DFT results

- TiFeAl₂ in P4/mmm, No. 123: r2SCAN mean local plus induced spin moment per Fe atom 2.31 μ_B
- Fe₂CoAl in Pmmm, No. 47: r2SCAN n(Fe 3d) per atom summed over filled states 6.8, centroid of the occupied Fe 3d PDOS (EF = 0) -2.64 eV, n(Co 3d) per atom summed over filled states 7.9, centroid of the occupied Co 3d PDOS (EF = 0) -2.26 eV, n(Al 3p) per atom summed over filled states 2.6, centroid of the occupied Al 3p PDOS (EF = 0) -3.99 eV
- theta-Al2O3 in C2/m: r2SCAN elastic stiffness C46 22.7 GPa
- La₂Zn₅Si₃ in P4mm, No. 99: r2SCAN avg. Im ε_inter for λ from 800 to 2500 nm 38
- Ta4Ga2C in Pbam: r2SCAN elastic stiffness C44 111 GPa, elastic stiffness C55 132 GPa, elastic stiffness C66 149 GPa
- MoRh2Pt in Ama2: r2SCAN elastic stiffness C44 132 GPa, elastic stiffness C55 92.1 GPa, elastic stiffness C66 96.9 GPa
- Zr₃NiGe₃ in C2/m, No. 12: r2SCAN mean Bader atomic volume of zirconium 15.3 Å^3, mean Bader atomic volume of nickel 14.4 Å^3, mean Bader atomic volume of germanium 20.6 Å^3
- C₆H₁₆I₂N₂Pt in C2/c, No. 15: HSE06 theoretical band gap 3.51 eV
- FeNi₃As₂ in P1̄, No. 2: r2SCAN formation energy from the elements -0.15 eV/atom
- Sc4PtIn3 in P4/mmm: r2SCAN nearest-neighbour Sc–Pt distance 2.82 Å, nearest-neighbour Sc–In distance 3.13 Å
- NH₄VO₂(SO₄)·3H₂O in P2₁, No. 4: r2SCAN+rVV10 nearest-neighbour H–O distance 0.97 Å, nearest-neighbour N–H distance 1.02 Å, nearest-neighbour S–O distance 1.45 Å, nearest-neighbour V–O distance 1.60 Å
- ZnCO₃ in Pnma, No. 62: r2SCAN Vzz(Zn) -2.06 ×10²¹ V/m², Zn quadrupolar asymmetry parameter ηQ 0.46, absolute value of the nuclear quadrupole coupling constant of zinc 6.09 MHz, highest NQR transition frequency for Zn 1.76 MHz, Vzz(C) 3.20 ×10²¹ V/m², C quadrupolar asymmetry parameter ηQ 0.02
- Cu₂GaTe₂S in Cc, No. 9: r2SCAN maximum ρλ over the transport axes 39.5 ×10⁻¹⁶ Ω m²
- BiSb₃Te₃S₃ in Cm, No. 8: r2SCAN+rVV10 shifted to the HSE06 gap n(0) 4.38, high-frequency dielectric constant ε∞ 19.2, optical constant n at 589 nm 5.72, birefringence in the long-wavelength limit 0.433, 589 nm birefringence 0.899, threshold energy for direct absorption of 1 per micrometer 1.08 eV
- HfZr2Pd2 in P4/mbm: r2SCAN average net Bader charge per Hf atom 0.71 e, average net Bader charge per Zr atom 1.43 e, average net Bader charge per Pd atom -1.79 e
- Ti₆C₅ in C2/m, No. 12: r2SCAN modulus of rigidity (G) 173 GPa, Young's modulus 408 GPa, negative ratio of transverse to axial strain 0.18, volumetric mass density 4.72 g/cc, bulk modulus 215 GPa, A^U 0.02
- La₅Cu₂Au₅ in C2/m, No. 12: r2SCAN ratio of absorption cross-section to particle volume for a small sphere suspended in water at wavelengths of 400 to 700 nm 29 μm²/μm³, ratio of absorption cross-section to particle volume for a small sphere suspended in water at wavelengths of 700 to 1350 nm 4.8 μm²/μm³
- Hf₃Re₂Tl in P4/mmm, No. 123: r2SCAN real part of the dielectric function at 633 nm 19, imaginary dielectric function ε2(633 nm) 21
- La₃Hf₂N₆ in I4/mmm, No. 139: r2SCAN transport spin polarization Pt -97 %
- MgCdO2 in R3m: HSE06 theoretical band gap 2.17 eV
- CaGaSb in Cmcm: r2SCAN+rVV10 n(Ga 4s) per atom summed over filled states 1.2, centroid of the occupied Ga 4s PDOS (EF = 0) -7.03 eV, n(Ga 4p) per atom summed over filled states 2.2, n(Sb 5s) per atom summed over filled states 1.6, centroid of the occupied Sb 5s PDOS (EF = 0) -9.55 eV, n(Sb 5p) per atom summed over filled states 4.3
- Y₃CS₂ in C2/m, No. 12: r2SCAN elastic stiffness C44 82.2 GPa, elastic stiffness C55 83.7 GPa, elastic stiffness C66 76.4 GPa, elastic stiffness C15 -18.5 GPa, elastic stiffness C25 20.0 GPa, elastic stiffness C35 0.6 GPa
- Tl₂PuBr₆ in P3̄1m, No. 162: r2SCAN+rVV10 n(Tl 6s) per atom summed over filled states 2.0, Tl 6s-band center vs. VBM (occupied states) -3.45 eV, n(Tl 6p) per atom summed over filled states 0.8, n(Pu 6d) per atom summed over filled states 2.3, n(Pu 5f) per atom summed over filled states 5.0, Pu 5f-band center vs. VBM (occupied states) -1.54 eV
- LiPuSnCl₆ in P3̄1c, No. 163: r2SCAN+rVV10 magnetic moment at the Pu site 4.71 μ_B
- Pm3OSF5 in Pm: r2SCAN energy offset between the first and second valence bands 0.00 eV
- Pd5Ag4Zn in P4/mmm: r2SCAN bare Drude plasma energy 6.60 eV, lowest of the three principal unscreened plasma energies 6.26 eV, LSPR quality factor −ε′/ε″ (λ = 633 nm) 0.39, solar absorptance of an opaque sample 35 %, daylight transmittance of a 10 nm film 31 %, spectral width of the hyperbolic regime 0.00 eV
- CdSn₂Cl₆ in C2/m, No. 12: r2SCAN+rVV10 valence band DOS mass 3.8 m0, NV (300 K) 1.8e+20 per cm³, energy offset between the first and second valence bands 0.14 eV
- C14H10ClN3Pt in C2/c: r2SCAN+rVV10 effective electron mass at 18° to the c direction 3.5 m0, effective mass of electrons at an angle of 18° to the normal of the (100) plane 5.4 m0, electron effective mass along [010] 5.9 m0
- BaAg₂SbAs in P4/nmm, No. 129: r2SCAN+rVV10 ε″ (interband, 3 eV) 12, ε″ (interband, 5 eV) 6.7
- Ag6AuSb in P4/mmm: r2SCAN formation energy from the elements 0.01 eV/atom
- Ba3Ga2Se6 in C2/c: r2SCAN+rVV10 elastic stiffness C44 12.3 GPa, elastic stiffness C55 18.5 GPa, elastic stiffness C66 14.8 GPa, elastic stiffness C15 -0.7 GPa, elastic stiffness C25 0.5 GPa, elastic stiffness C35 -2.4 GPa
- Mg3RhAg2 in P-3m1: r2SCAN partial DOS of Rh 4d states at EF per eV and Rh atom 0.41, partial DOS of Ag 4d states at EF per eV and Ag atom 0.028